When AlEt3 adsorbed on dried amorphous SiO2, with strained, exposed Si and 1.4 free OH per nm² (coverage 0.69 per nm², intact) is calculated with ωB97M-V//r2SCAN+rVV10 (remark: the same calculation in r2SCAN+rVV10 missed its lab check; one small patch, and a learned potential made the glass; counts from the monomer, though the vapour can be largely dimers; the surface is metastable, as it has a lower form; at best metastable, as a reacted form is lower in r2SCAN+rVV10), the adsorption energy E_ads (negative = exothermic) is -1.23 eV.